Computed values

At the HISS level, a Si dangling bond (backed by three O) with added H near the interface of SiO2 on Si(001) under 1.5% biaxial tension (3.6 Å into the amorphous SiO2 from interface 2) (remark: one site in one model; a lower structure may be missing; the same calculation in HSE06 missed its lab check) shows an energy change on passivation, with atoms exchanged with H2 molecules and the Fermi level at the centre of the silicon band gap (negative if energy is released) of -2.03 eV.
According to HSE06, a Si vacancy with added 3 H near the interface of Si4O5N2 on Si(001) (1.0 Å into the Si from interface 1) (remark: one site in one model; not checked against measurements) has an energy change on passivation, with atoms exchanged with H2 molecules and the Fermi level at the centre of the silicon band gap (negative if energy is released) of -1.82 eV.